First-principles data

When the (011̄2) face of La₈SiTe₄S₃ (R3̄m, no. 166) is calculated with RPBE, the adsorption energy of N by RPBE is -0.95 eV.